neutral F atom interacting with a neutral Ti atom in vacuum, lowest-lying state found, measured from the free-atom dissociation limit by scalar-relativistic LDA (remark: not checked against measurements) → pair interaction energy at an interatomic distance of 0.4 Å 874.5 eV, pair interaction energy at an interatomic distance of 0.45 Å 639.8 eV, pair interaction energy at an interatomic distance of 0.5 Å 465.2 eV, pair interaction energy at an interatomic distance of 0.6 Å 244.1 eV, pair interaction energy at an interatomic distance of 0.7 Å 132.5 eV, pair interaction energy at an interatomic distance of 0.8 Å 74.77 eV
amorphous SiO2 with 4.1 OH per nm², reaction O-H* + MoO2Cl2 → O-MoO2Cl* + HCl at a full inhibitor layer of pinacolborane (bound by HBpin + H* → BC6H12O2* + H2; 2.8 per nm²), less one molecule per cell,, 1.45 nm² cell by optB88-vdW//r²SCAN+rVV10 (remark: not checked against measurements; one patch of a glass that a learned potential made; the slab has a lower form) → ETS relative to the separated reactants -0.05 eV, transition-state energy relative to the adsorbed state 0.73 eV, final-state energy with products adsorbed, relative to reactants at infinite separation -0.36 eV, E(separated products) − E(separated reactants) 0.10 eV
the reaction Ta(NH)Br2* → Ta(HBr)NBr* on N-terminated ε-TaN(10-11) by RPBE//rev-vdW-DF2 (remark: this method puts whole depositions too far uphill) → ΔE of reaction with adsorbates at infinite separation 2.18 eV
electron-impact fragmentation of BF2I gas into the cation BFI⁺ and the atomic anion F⁻ by ωB97M-V//ωB97X-D3(BJ) (remark: not checked against measurements) → 0 K thermochemical limit for the reaction 11.15 eV
polar Pca2₁ phase of Hf0.5Zr0.5O2 with 3.12 cat.% Mg and compensating vacancies on 1.56% of O sites, (001)-oriented film at -3% epitaxial strain, biaxial, one Zr16Hf15MgO63 special quasirandom structure, uniform switching in which polar layers become spacers and vice versa by r²SCAN+rVV10 → mean displacement of the anion sublattice relative to the cation sublattice 0.588 angstrom, Z* of an anion averaged over its travel -2.07 e
clean Ir(111) surface, Si atom (in C3H9Si; bonded to 3 C, and to Ir of the surface) of reacted SiHMe3 (split into C3H9Si (on Ir) and H (on Ir)), adsorption density 0.98 nm⁻² by r²SCAN ΔSCF on r²SCAN+rVV10 geometries (remark: not checked against measurements; other products may be lower) → core-level Si 2p3/2 binding-energy shift (relative to Si bonded to H and 3 C in gaseous SiHMe3, after adding the adsorbate-free surface's work function) -1.43 eV, initial-state part of the Si 2p3/2 shift (relative to Si bonded to H and 3 C in gaseous SiHMe3, after adding the adsorbate-free surface's work function) 1.18 eV, final-state (screening) part of the Si 2p3/2 shift (relative to Si bonded to H and 3 C in gaseous SiHMe3, after adding the adsorbate-free surface's work function) -2.61 eV
hcp Co (P6_3/mmc), single vacancy (Vac_Co) by RPBE → defect-induced magnetic moment change ΔM -1.0 μ_B
hydroxylated rutile SnO2(110), with 4.7 terminal OH and 4.7 bridging OH per nm², after adsorbing 6.2 HCl per nm², 1.29 nm² cell by r²SCAN+rVV10 (remark: sensitive to the slab's thickness) → Bader charge before modification (mean), lifted surface O bonded to 2 added H -1.24 e, post-modification mean Bader charge, lifted surface O bonded to 2 added H -1.19 e